First-principles data

PBEsol+D3(BJ) run on MgCdCl2Br2 [Cm], two-dimensional crystal, 3-layer stack (remark: doubtful) finished: electron affinity = 3.95 eV
PBEsol+D3 run on Mg3P2 [P-3m1], (11-20)-oriented surface, slab thickness = 8.3 Å finished: electron affinity = 3.26 eV
DFT (PBEsol) run on MgLiBi [F-43m], (110)-oriented surface, slab thickness = 4.6 Å (remark: doubtful: the cells may differ in a second way, such as a distortion that only some of them made, so their differences needn't come from the stated change) finished: electron affinity = 3.18 eV
DFT (PBE) run on Sc2CSe [R-3m], (11-20) surface, 5.3 Å film finished: electron affinity = 3.61 eV
revTPSS run on CaC2-II [C2/c], (010)-oriented surface, slab thickness = 8.2 Å finished: electron affinity = 3.10 eV
optB88-vdW run on KH [Fm-3m], (001) surface, 22.4 Å film finished: electron affinity = 0.31 eV
DFT (PBE) run on ordered Sc0.6Ga0.4N [C2/m], (001)-oriented surface, slab thickness = 19.7 Å finished: electron affinity = 4.00 eV
DFT (PBE) run on InGaAl2Sb4 [R3m], (11-20)-oriented surface, slab thickness = 4.4 Å finished: electron affinity = 3.73 eV
LAK run on ordered In0.2Ga0.8P [R3m], (11-20)-oriented surface, slab thickness = 5.9 Å finished: electron affinity = 4.80 eV
DFT (PBE) run on ordered Sn0.25Si0.75C [P3m1], (11-20)-oriented surface, slab thickness = 6.4 Å finished: electron affinity = 4.23 eV
DFT (LDA) run on Na3In2CoO6 [C2/m], (010)-oriented surface, slab thickness = 4.7 Å finished: electron affinity = 3.57 eV
DFT (PBEsol) run on HfSSe, neutral S-on-Se antisite defect in a sheet, biaxial strain ε∥ = +2.4%, cell size 36 atoms (remark: doubtful) finished: electron affinity = 5.01 eV
HSE06@PBE run on ZrSiO4, (110) slab, roughly 9 angstroms thick finished: electron affinity = 2.70 eV
DFT (PBEsol) run on CdHg2Se3 [P3m1], (11-20)-oriented surface, slab thickness = 4.3 Å finished: electron affinity = 4.10 eV
hybrid DFT (HSE06) run on ZrS3, two-dimensional crystal finished: electron affinity = 4.52 eV
DFT (PBEsol) run on ferroelectric LiNbO3 [R3c], (11-20)-oriented surface, slab thickness = 10.3 Å finished: electron affinity = 3.86 eV; vs lab value: LiNbO3 (R3c): electron affinity = 1.5 eV
BLYP run on zircon LuVO4, (110)-oriented surface, slab thickness = 5.0 Å finished: electron affinity = 4.17 eV
revPBE+D3(BJ) run on ordered RbCl0.5I0.5 [P4/mmm], (110)-oriented surface, slab thickness = 11.7 Å finished: electron affinity = 0.75 eV
PBE+D3(BJ) run on ordered In0.375Ga0.625Se [Cm], two-dimensional crystal, 2-layer stack (remark: doubtful) finished: electron affinity = 4.24 eV
HSE06@PBE run on SnGeSi4 [Imm2], (010)-oriented surface, hydrogen-terminated film, 18.0 Å thick finished: electron affinity = 3.45 eV
DFT (r2SCAN) run on ordered In0.8Ga0.2P [Imm2], (100)-oriented surface, slab thickness = 4.1 Å finished: electron affinity = 3.62 eV
DFT (PBE) run on ordered Si0.5Ge0.25Sn0.25 [R3m], (11-20)-oriented surface, hydrogen-terminated film, 8.2 Å thick finished: electron affinity = 3.48 eV
hybrid DFT (HSE06) run on SnScSbTe4, sheet (remark: doubtful: the step to a band edge, which was taken from another method's bands, may not hold here) finished: electron affinity = 3.61 eV
DFT (PBE) run on In2GaSbAs2 [P3m1], (11-20) surface, 4.4 Å film finished: electron affinity = 3.71 eV
DFT (PBEsol) run on w-BN, (10-10)-oriented surface, slab thickness = 13.2 Å finished: electron affinity = 2.72 eV; vs lab value: BN (cubic, F-43m): electron affinity = -0.3 eV
DFT (LDA) run on WMoS2Se2 [Cm], two-dimensional crystal, 3-layer stack (remark: doubtful) finished: electron affinity = 4.20 eV
HSE06@PBE run on Ge4S2SeTe [Pm], two-dimensional crystal, number of layers: 1 finished: electron affinity = 3.06 eV
HSE06@PBE run on BSbO4 [I41/amd], (110)-oriented surface, slab thickness = 6.7 Å finished: electron affinity = 6.15 eV
PBE+D3 run on BiSbSe2Te [C2/m], two-dimensional crystal, 2-layer stack finished: electron affinity = 4.51 eV
TPSS run on MoS2, sheet finished: electron affinity = 4.14 eV
HSE06@PBE run on In2AlAs3 [I-4m2], (100)-oriented surface, slab thickness = 10.5 Å finished: electron affinity = 3.89 eV
DFT (PBE) run on zinc-blende CdO, (110)-oriented surface, slab thickness = 5.5 Å finished: electron affinity = 4.72 eV